Computed values

SiO2 layer on the (001) surface of silicon, O atom (bonded to 1 Si at 1.59 Å and 1 Sb at 1.92 Å with an angle of 170°; bonded to the added Sb; 3.8 Å into the amorphous SiO2 from the interface) at a Si dangling bond (backed by three O) with Sb in place of the Si (charge 0; 3.0 Å into the amorphous SiO2 from the interface) in a stack; PBEsol ΔSCF on HSE06 geometries (remark: atoms' shifts narrowly missed their lab check; one small model of the interface); XPS binding-energy shift of O 1s from the same atom's defect-free value -0.90 eV; initial-state part of the defect-induced O 1s BE shift (same atom, with vs. without the defect) -0.30 eV; final-state contribution to the O 1s core-level shift relative to the same atom without the defect -0.60 eV
bare θ-TaN(0001), ending in Ta, O atom (bonded to 3 Ta of the surface) of reacted acetic acid (split into C2H3O (on Ta), O (on Ta) and H (on Ta)), coverage 1.12 per nm²; RPBE ΔSCF on r2SCAN+rVV10 geometries (remark: not checked against measurements; the surface is metastable, as it has a lower form; other products may be lower); O 1s binding energy shift relative to O bonded to C in gas-phase AcOH (work function of the adsorbate-free surface added) -2.60 eV
α-quartz GeO2 (P3121), Al on Ge's site next to P on Ge's site, charge 0, atom: O with 1 P at 1.50 Å and 1 Al at 1.81 Å, 1.5 Å from the defect; r2SCAN ΔSCF (remark: such values missed their lab check); O 1s binding energy shift with respect to the pristine bulk 0.73 eV; O 1s BE shift due to initial-state effects, relative to the perfect lattice -0.04 eV; final-state term of the O 1s CLS (referenced to the defect-free bulk) 0.77 eV
a-HfO2 on a-InGaZn4O7, O atom (bonded to 3 Hf at 1.95 to 2.24 Å; 5.6 Å into the amorphous HfO2 from the interface) in a stack; r2SCAN ΔSCF on HSE06 geometries (remark: atoms' shifts narrowly missed their lab check; one small model of the interface); O 1s binding energy shift relative to the average inside the amorphous HfO2 0.35 eV
amorphous ZrO2 sandwiched between TiN(001) electrodes with 5.2 additional O atoms/nm², O atom (bonded to 1 Ti at 1.97 Å and 2 Zr at 2.09 to 2.10 Å; 0.4 Å from the defect's centre; 2.0 Å into the amorphous ZrO2 from the electrode's outer plane) at an O vacancy (2.0 Å into the amorphous ZrO2 from the electrode's outer plane) in a stack; LAK ΔSCF on r2SCAN geometries (remark: atoms' shifts narrowly missed their lab check; one small model of the interface; includes a wider rearrangement of the stack; atoms move off their sites; the defect has rebonded away from its first site); XPS binding-energy shift of O 1s from the same atom's defect-free value 0.85 eV
HfO2/SiO2 on Si(001), O atom (bonded to 2 Si at 1.64 to 1.68 Å with an angle of 140°; 5.8 Å from the defect's centre; 0.1 Å into the Si from the Si/SiO2 interface at the channel's upper face) at interstitial H (charge -1; 1.4 Å into the amorphous SiO2 from the Si/SiO2 interface at the channel's upper face) in a stack; HSE06 ΔSCF (remark: atoms' shifts narrowly missed their lab check; one small model of the interface); XPS binding-energy shift of O 1s from the same atom's defect-free value -0.40 eV
amorphous ternary oxide containing indium and zinc in a mole ratio of 2 to 1, O atom (neighbours Zn at 1.96 Å (which has 5 O), In at 2.12 Å (6 O), In at 2.17 Å (6 O), In at 2.42 Å (6 O)), defect-free, quenched sample 8; HSE06 ΔSCF on r2SCAN geometries (remark: not checked against measurements; a learned potential made the glass); O 1s core-level binding energy shift relative to the O average in the defect-free film -0.49 eV
beta-Ga2O3, K substitutional on Ga (K_Ga), charge -2, on the Ga site with 6 O at 1.94 to 2.07 Å, atom: O with 2 Ga at 1.76 Å and 1 K at 2.29 Å, 2.3 Å from the defect; HSE06 ΔSCF on r2SCAN geometries (remark: such values missed their lab check); O 1s core-level shift relative to the same site in the perfect crystal -1.94 eV; O 1s core-level binding energy shift relative to the average over O sites in the perfect crystal -1.81 eV
amorphous HfO2 sandwiched between W(110) electrodes with 6.2 additional O atoms/nm², O atom (bonded to 2 W at 2.14 to 2.15 Å and 2 Hf at 2.26 to 2.40 Å; 3.1 Å from the defect's centre; 1.5 Å into the amorphous HfO2 from the electrode's outer plane) at N on O's site (1.3 Å outside the electrode's outer plane) in a stack; PBEsol ΔSCF on r2SCAN geometries (remark: atoms' shifts narrowly missed their lab check; one small model of the interface; the stack has a lower, rebuilt form); XPS binding-energy shift of O 1s from the same atom's defect-free value 0.16 eV; initial-state part of the defect-induced O 1s BE shift (same atom, with vs. without the defect) 0.26 eV; final-state contribution to the O 1s core-level shift relative to the same atom without the defect -0.10 eV
bare (0001)-oriented ruthenium surface, O atom (bonded to C and Hf, and to Ru of the surface; one of 3 alike) of intact adsorbed Hf(OiPr)4, coverage 0.63 per nm²; r2SCAN ΔSCF on r2SCAN+rVV10 geometries (remark: not checked against measurements); core-level O 1s binding-energy shift (relative to O bonded to C and Hf in gaseous Hf(OiPr)4, after adding the adsorbate-free surface's work function) -0.42 eV; initial-state part of the O 1s shift (relative to O bonded to C and Hf in gaseous Hf(OiPr)4, after adding the adsorbate-free surface's work function) 1.94 eV; final-state (screening) part of the O 1s shift (relative to O bonded to C and Hf in gaseous Hf(OiPr)4, after adding the adsorbate-free surface's work function) -2.36 eV
SiO2 on the polar planes of GaN, O atom (bonded to 1 Si at 1.61 Å and 1 Ga at 1.83 Å with an angle of 155°; 3.0 Å from the defect's centre; 1.0 Å into the amorphous SiO2 from the interface at the Ga face (0001) of GaN) at a Ga dangling bond (backed by three N) with added Cl (charge 0; 0.1 Å into the amorphous SiO2 from the interface at the Ga face (0001) of GaN) in a stack; r2SCAN ΔSCF on HSE06 geometries (remark: atoms' shifts narrowly missed their lab check; one small model of the interface); XPS binding-energy shift of O 1s from the same atom's defect-free value -0.05 eV
SiO2 on Si0.75Ge0.25(110) strained to Si, O atom (bonded to 1 Si at 1.60 Å and 1 P at 1.60 Å with an angle of 148°; bonded to the added P; 3.0 Å into the amorphous SiO2 from the interface) at a Si dangling bond (backed by three O) with P in place of the Si (charge 0; 4.3 Å into the amorphous SiO2 from the interface) in a stack; HSE06 ΔSCF (remark: atoms' shifts narrowly missed their lab check; one small model of the interface); XPS binding-energy shift of O 1s from the same atom's defect-free value 0.00 eV
amorphous Ga-Zn oxide (Ga:Zn = 1:1), O atom (neighbours Ga at 1.84 Å (which has 4 O), Zn at 1.92 Å (3 O), Zn at 1.93 Å (4 O); 2.82 Å from the defect) at an O vacancy holding one H (charge -1; as H on metal; the missing O was bonded to 1 Ga and 3 Zn; nearest metals Zn at 1.7 Å, Zn at 1.9 Å, Ga at 2.2 Å, Zn at 2.6 Å and Ga at 3.2 Å); r2SCAN ΔSCF (remark: not checked against measurements; a learned potential made the glass; metals trap two of the electrons; without the cell's charged background, about 0.2 eV higher per unit of positive charge); O 1s core-level binding energy shift relative to the O average in the defect-free film -0.47 eV
amorphous multicomponent oxide with In, Ga and Zn cations in a mole ratio of 1:1:2, O atom (neighbours Zn at 1.96 Å (which has 4 O), Zn at 1.99 Å (3 O), Zn at 2.05 Å (4 O), In at 2.08 Å (6 O); 2.52 Å from the defect) at an O vacancy with one H 2.1 Å away (charge -1; as H on metal; the missing O was bonded to 2 Ga and 1 Zn; the metals nearest to the vacant site are Ga at 1.4 Å, Ga at 1.4 Å, Zn at 2.1 Å, In at 3.1 Å and Zn at 3.1 Å); LAK ΔSCF on r2SCAN geometries (remark: not checked against measurements; a learned potential made the glass; metals trap two of the electrons, and in HSE06 such forms are almost never as stable as charge +1; without the cell's charged background, about 0.2 eV higher per unit of positive charge); O 1s core-level binding energy shift relative to the O average in the defect-free film -1.02 eV
film of Hf0.5Zr0.5O2 on SiO2-covered Si(001), O atom (bonded to 2 Si at 1.60 to 1.62 Å with an angle of 131°; 5.0 Å from the defect's centre; 2.5 Å into the amorphous SiO2 from the SiO2/Hf0.5Zr0.5O2 interface nearest the channel's lower face) at an O vacancy (charge +2; 0.9 Å into the amorphous Hf0.5Zr0.5O2 from the SiO2/Hf0.5Zr0.5O2 interface nearest the channel's lower face) in a stack; HSE06 ΔSCF (remark: atoms' shifts narrowly missed their lab check; one small model of the interface; includes a wider rearrangement of the stack; atoms move off their sites); O 1s core-level shift (CLS) referenced to the mean binding energy within the a-SiO2 on the channel's upper side in the absence of the defect 0.04 eV
amorphous ternary oxide containing indium and gallium in a mole ratio of 1 to 1, O atom (neighbours Ga at 1.84 Å (which has 4 O), Ga at 2.08 Å (5 O), Ga at 2.18 Å (5 O), In at 2.23 Å (6 O)), defect-free, quenched sample 8; r2SCAN ΔSCF (remark: not checked against measurements; a learned potential made the glass); O 1s core-level binding energy shift relative to the O average in the defect-free film -0.20 eV